Computed values

| Crystal | Functional | Remark | E_f(Nb_Mo) with respect to solid Nb and Mo [eV] | Segregation energy E_seg with respect to the same type of site at a depth of 5.0 Å (negative if this site is favoured) [eV] |
|---|---|---|---|---|
| Nb in place of one Mo atom 3.1 Å below the Si-terminated tetragonal MoSi2(112) surface | RPBE on rescaled rev-vdW-DF2 geometries | the same calculation in rev-vdW-DF2 missed its lab check on pure metals | 0.21 | -0.06 |